1. Al4 Fe1 Ir3 (space group P4/mmm, no. 123): DFT-r2SCAN (remark: metallic, and in good metals electrons carry most of the heat) B/G ratio 1.64, v_l 6.04 km/s, transverse sound velocity 3.50 km/s, average speed of sound 3.89 km/s, Debye temperature T_D 493 K, κ_L,min 1.3 W m⁻¹ K⁻¹
2. Br2 H1 K1 Mg1 (space group P4/mmm, no. 123): DFT-r2SCAN first-neighbor distance r(Mg–H) 1.92 Å, first-neighbor distance r(Mg–Br) 2.75 Å, first-neighbor distance r(K–Br) 3.36 Å